Zr-substituted CoAl(110) (one Al replaced in the terminating Al/Co plane)
functional: rev-vdW-DF2
Zr z-coordinate relative to the top atoms of the clean slab (positive towards vacuum): 0.23 angstrom
distance of Zr from the ideal lattice position: 0.23 angstrom
distance from the zirconium atom to its nearest cobalt neighbor: 2.54 angstrom
distance from the zirconium atom to its nearest aluminum neighbor: 2.91 angstrom
Bader charge on Zr: 1.22 e
maximal displacement magnitude among host atoms: 0.09 angstrom